DFT results

[ωB97M-V/SMD//B3LYP-D4 with no outer waters] aqueous [TaOF4(OH)]²⁻ ion, octahedral coordination, spin singlet: smallest Ta–F Wiberg bond index (WBI) = 0.42, highest tantalum–fluorine Wiberg bond order = 0.59, Wiberg bond order between Ta and the oxo ligand = 1.55, Wiberg bond index (WBI) between Ta and the hydroxo ligand = 0.76